We ran LAK on r²SCAN geometries on an O atom (bonded to 1 In, 1 Ga and 2 Zn at 1.94 to 2.18 Å) in amorphous InGaZnO4 (cooled at 3 K/ps) (defect-free, quenched sample 4) (remark: such values missed their lab check; a learned potential made the glass) and found that its ¹⁷O C_Q is 3.25 MHz.